Computed values

PBEsol with a finer k-mesh on r2SCAN+rVV10 geometries predicts that a shorted capacitor of wurtzite ZnO (0001) between Hf(0001) electrodes (8 cation planes thick, hcp Hf strained to fit the film, single domain) (remark: the same calculation in HSE06 missed its lab check; an interface reacted; sensitive to the k-mesh; a band edge is near the Fermi level in r2SCAN+rVV10, so carriers may spill into the film) has an electron barrier (interface that the polarization points away from) of -0.57 eV, an electron barrier (interface that the polarization points toward) of -0.29 eV, a hole barrier (interface that the polarization points away from) of 1.28 eV and a hole barrier (interface that the polarization points toward) of 0.99 eV. harmonic transition-state theory on rev-vdW-DF2 gives the reaction MoOCl4* + H* → MoOCl3* + HCl* on Mo(321) precovered with 10.8 H per nm² (1.11 nm² cell) (remark: this method missed its lab check on clean surfaces' barriers; it may split as it lands; close to its periodic image, so may depend on the cell's size; the path's real top is probably higher; only an estimate, as no saddle converged; may be too fast, as any rise to the separated fragments isn't counted; further bonds break past the saddle) a log10 of the forward rate constant in s⁻¹ (200 °C, per site at unit coverages) of 4.5, a log10 of the forward rate constant in s⁻¹ (300 °C, per site at unit coverages) of 6.2 and a log10 of the forward rate constant in s⁻¹ (400 °C, per site at unit coverages) of 7.5. rev-vdW-DF2 gives the band of the antisymmetric N-H stretch of NH2 bonded to Si (one mode per cell) at the reacting site before the step N-H* + N-HfCl3* → (N)2HfCl2* + HCl (earlier: HfCl4 binds at N-H and loses Cl as HCl) on (0001)-oriented β-Si₃N₄ with 6.0 NH₂ and 6.0 NH surface species per nm² (1.5 nm² supercell) (remark: such values missed their lab check in r2SCAN+rVV10) a harmonic wavenumber of 3526 cm-1. PBEsol on r2SCAN geometries predicts that an added Au atom in a-HfSiO₄ (mean over the most stable site of each cell) (remark: not checked against measurements; a learned potential made the glass) has a transition level above valence band (+3/+1) of 0.23 eV and a transition level above valence band (+1/-1) of 2.36 eV. r2SCAN on HSE06 geometries predicts that P on Si's site next to Ti on Si's site in 4H-SiC (P63mc) (4H polytype, charge 0, spin 1/2, on the quasi-cubic site of Si and the quasi-cubic site of Si, about C1 symmetry) has a net spin on all the C atoms of 0.11 electrons, a net spin on all the P atoms of 0.02 electrons, a net spin on all the Si atoms of 0.15 electrons and a net spin on all the Ti atoms of 0.72 electrons. PBEsol predicts that Pt in the symmetric tilt Σ3(112)/[11̄0] GB of fcc Rh (one segregated atom for every 0.71 nm² of boundary) (remark: the same calculation in r2SCAN missed its lab check) has a segregation energy from a substitutional site in bulk Rh (negative if bound) (most stable site) of -0.11 eV. r2SCAN gives interstitial H near the interface of SiO2 on Si0.5Ge0.5(001) strained to Si (5.4 Å into the amorphous SiO2 from interface 1, bonded to 1 O at charge +1, bonded to 1 Si at charge -1, Fermi level at the VBM of Si0.5Ge0.5, against H2 molecules) (remark: one site in one model; not checked against measurements) a formation energy (charge 0) of 2.25 eV. r2SCAN gives an In atom (with a share of the trapped electrons; neighbours O at 2.11, 2.15, 2.17 and 2.23 Å; nearest metal In at 2.93 Å; 2.76 Å from the defect) at interstitial H (charge -1; as a hydroxyl; nearest metals In at 2.5 Å, In at 2.7 Å, In at 2.8 Å, Ga at 2.8 Å and Ga at 2.9 Å) in amorphous In-Ga-Zn oxide (In:Ga:Zn = 10:1:1) (remark: such values missed their lab check, which had only other elements; a learned potential made the glass; it may ionize in a larger cell; metals trap two of the electrons, and in HSE06 such forms are almost never as stable as charge +1) a quadrupole coupling C_Q of ¹¹⁵In of -153 MHz and a field-gradient asymmetry η of 0.79. PBEsol ΔSCF on r2SCAN+rVV10 geometries gives an F atom (in C2HF3O2; bonded to C; one of 3 alike) of reacted CF3COOH (turned into C3H4F3O2 (with CH3 from the slab, on Si)) on amorphous SiO2 with 2.1 OSiMe3 and 2.1 OH per nm² (coverage 0.69 per nm²) (remark: its lab check passed, but had no case like this; one small patch, and a learned potential made the glass; the surface is metastable, as it has a lower form; other products may be lower) a core-level F 1s binding energy (from the vacuum level of the adsorbate-free surface, calibrated to one measured line) of 692.90 eV. PW6B95-D3(BJ)//ωB97X-D3(BJ) gives the gas-phase ligand exchange MoO₂Cl₂ + CH₃C(O)OH → MoO₂(CH₃C(O)O)Cl + HCl (remark: the same calculation in ωB97M-V missed its lab check on transition metals' reaction enthalpies) a reaction enthalpy at 298 K of 10.2 kJ/mol. PBEsol ΔSCF on r2SCAN+rVV10 geometries predicts that an F atom (bonded to Cl; F-Cl 1.70 Å) of intact adsorbed ClF3 on amorphous HfO2 with 6.7 F per nm² (coverage 0.84 per nm²) (remark: its lab check passed, but had no case like this; one small patch, and a learned potential made the glass; the surface is metastable, as it has a lower form; partly dissociated, with a bond stretched by over 18%; at best metastable, as a reacted form is lower; less sure, as electrons probably drifted into a level that the hole pulls down) has a core-level F 1s binding energy (from the vacuum level of the adsorbate-free surface, calibrated to one measured line) of 690.45 eV. HISS + transition-state theory with r2SCAN prefactors predicts that hydrogen interstitial defect in amorphous In-Ga-Zn oxide of metal composition In:Ga:Zn = 5:1:6 (162-atom model no. 6) (remark: a learned potential made the glass; the activation energy is too high, to judge by measurements) has a log10 of the defect's diffusivity in cm²/s (charge +1, at 100 °C) of -14.2, a log10 of the defect's diffusivity in cm²/s (charge +1, at 200 °C) of -11.6, a log10 of the defect's diffusivity in cm²/s (charge +1, at 300 °C) of -10.0 and a log10 of the defect's diffusivity in cm²/s (charge +1, at 400 °C) of -8.8. PBEsol predicts that the band of the bend of SiH bonded to three Si (2 modes per cell) beside the reacting site before the step H2O(g) → OH* + H* (at the two atoms of one dimer (bare Si and bare Ge)) on Si(001)-(2×1):H surface (termination intact outside the sites involved) (2.4 nm² supercell) has a harmonic wavenumber (intensity-weighted mean) of 585 cm-1. RPBE on rescaled r2SCAN geometries predicts that one Cl atom captured by the Ni monovacancy in Ni₂Al₃ (P3̄m1) (Cl coordination: 4 Al, incl. E_f(V_Ni) vs. elemental Ni, Cl source: Cl₂ gas) (remark: not checked against measurements) has a solution energy (without zero-point energy) of 2.69 eV and a solution energy (with zero-point energy from r2SCAN) of 2.71 eV. RPBE predicts that an O vacancy near the interface of amorphous Hf0.5Zr0.5O2 on amorphous SiO2 (0.3 Å into the amorphous Hf0.5Zr0.5O2 from interface 1, total charge 0, reaction: the O vacancy + H2 → 2 H on its cations) (remark: one path at one site in one model; the H2 is bound to the site; the reactants have a lower arrangement; not checked against measurements) has a forward barrier of 0.15 eV and a reaction energy (final less initial state) of -0.95 eV. r2SCAN+rVV10 on rescaled PBEsol geometries predicts that the B adatom on the (111) surface of copper (Fm3̄m) (bulk-terminated stepped (332) surface, B-type close-packed step with a triangular microfacet, 11.7 Å terraces, B at the step, one per 7.6 Å of step length, coordinated to 1 Cu at the step foot, 2 at the step edge and 2 on the terrace) (remark: not checked against measurements) has an energy relative to its best terrace site of -0.87 eV.